{"formula": "hydroxylated monoclinic HfO2(-111) with 2.3 terminal and 2.3 bridging OH/nm²", "case": "reaction O-Hf(NMe2)3* + OH → O-Hf(NMe2)2(OH)* + NMe2 (ligand's substitution by a radical; following O-H* + Hf(NMe2)4 → O-Hf(NMe2)3* + HNMe2; the grafted Hf is bonded to two O of the surface), 1.31 nm² cell", "xc": "HSE06-D3(BJ)//r2SCAN+rVV10", "remark": "not checked against measurements", "reaction energy ΔE, separated reactants → separated products [eV]": -1.74}
{"formula": "W(110), with half a layer of O in threefold hollows (2×1)", "case": "band of the antisymmetric deformation of CH3 bonded to N (mixed with the umbrella of CH3 bonded to N; 4 modes per cell) at the reacting site after the step SiMe3(NMe2) → SiMe3* + NMe2*, 1.1 nm² cell", "xc": "rev-vdW-DF2", "remark": "such values missed their lab check in r2SCAN+rVV10; the product may have lower forms", "intensity-weighted harmonic frequency ΣI_iω_i/ΣI_i [1/cm]": 1430}
{"formula": "rhombohedral BaTiO3", "case": "Ta_Ti defect", "xc": "DD-RSH-CAM", "remark": "this method missed its lab check on levels", "E_ZPL (hole capture, initial charge 0) [eV]": 3.73, "d_FC (hole capture, initial charge state 0) [eV]": 1.10, "⟨ħω⟩ (h⁺ capture, initial q = 0) [meV]": 79, "lower bound to the Huang-Rhys S factor for hole capture at a centre in charge state 0": 13.9, "classical barrier ΔE_b for non-radiative hole capture in the 0 charge state [eV]": 1.57, "PL band maximum ħω_max for radiative capture of a VBM hole in charge state 0 [eV]": 2.63}
{"formula": "an O vacancy near the interface of Al2O3 on Ga-terminated GaAs(001)", "case": "0.1 Å into the amorphous Al2O3 from interface 1, the upper cation-terminated (001) face of GaAs against Al2O3", "xc": "TASK", "remark": "one site in one model; one charge is only metastable; includes a wider rearrangement of the stack; the same calculation in HSE06 missed its lab check", "(0/-1) charge transition level above the VBM of GaAs [eV]": 1.86, "(0/-2) charge transition level above the VBM of GaAs [eV]": 1.69}
{"formula": "P_S in free-standing monolayer 2H-MoS2 under 2% biaxial tensile strain", "xc": "rev-vdW-DF2", "remark": "a lower bound, as the guest's own compounds aren't counted; not checked against measurements", "E_f(q=0) under Mo-rich conditions with black P as the P reference [eV]": 0.53, "E_f(q=0) under S-rich conditions with black P as the P reference [eV]": 1.85}
{"formula": "CaF2", "sg": "Fm-3m, cubic", "case": "La_Ca defect, net spin 0 μB at charge -1 and 1 μB at charge -2", "xc": "HISS", "remark": "this method missed its lab check", "E(-1/-2) - E_VBM [eV]": 10.34, "E_CBM - E(-1/-2) [eV]": 0.25}
{"formula": "a-InGaZnO4 obtained at a quenching rate of 270 K ps⁻¹", "case": "Zn atom (bonded to 4 O; 3.81 Å from the defect) at an O vacancy with one H 2.1 Å away (charge -1; as H on metal; the missing O was bonded to 1 Ga and 3 Zn; the metals nearest to the vacant site are Ga at 1.7 Å, Zn at 1.8 Å, Zn at 2.0 Å, Zn at 2.6 Å and Zn at 2.7 Å)", "xc": "LAK on r2SCAN geometries", "remark": "such values missed their lab check; a learned potential made the glass; it may ionize in a larger cell; metals trap two of the electrons, and in HSE06 such forms are almost never as stable as charge +1; includes a lasting rearrangement of the glass", "⁶⁷Zn NMR quadrupolar coupling parameter C_Q [MHz]": 31.3}
{"formula": "Au adatom on a freestanding MoSi2N4 monolayer", "xc": "r2SCAN+rVV10", "remark": "such values missed their lab check", "E(+1/0) - E_VBM [eV]": -0.19, "donor ionization energy (+1/0) [eV]": 2.10, "absolute (+1/0) transition level (vacuum level = 0) [eV]": -5.66, "acceptor ionization energy (0/-1) [eV]": 1.06, "E_CBM - E(0/-1) [eV]": 0.84, "absolute (0/-1) transition level (vacuum level = 0) [eV]": -4.41}
{"formula": "clean Ge(100)-p(2×2) surface with asymmetric dimers", "case": "I atom (in I2Si; bonded to Si, and to Ge of the surface; one of 2 alike) of reacted SiI4 (split into I2Si (on Ge) and 2 × I (on Ge)), coverage 0.78 per nm²", "xc": "HSE06 ΔSCF on r2SCAN+rVV10 geometries", "remark": "its lab check passed, but had no case like this; other products may be lower", "I 3d5/2 core-level binding energy (CLBE, from the surface's pre-adsorption vacuum level, aligned to one measured peak) [eV]": 624.54}
{"formula": "NbSi2", "sg": "P6_222, hexagonal", "case": "Co_i defect", "xc": "r²SCAN", "remark": "not checked against measurements", "E_sol(Co) vs. bulk Co [eV]": 1.14}
{"formula": "cleavage of one Br atom from adsorbed SiBr2 to form SiBr* and Br* on the Sc/Si termination of ScSi(010) (axes chosen so that c < a < b)", "xc": "rev-vdW-DF2", "remark": "this method missed its lab check; no saddle was found on the path", "peak energy of the proposed reaction pathway with respect to the adsorbed reactant [eV]": 0.00, "top of the proposed energy profile, with the gas-phase reactant as the zero of energy [eV]": -3.41}
{"formula": "zircon-type ZrSiO4", "case": "Zn_Si defect", "xc": "r²SCAN", "remark": "the spin is unsure", "unpaired electron count at charge 0": 2, "unpaired electron count at charge -1": 1, "unpaired electron count at charge -2": 0.0}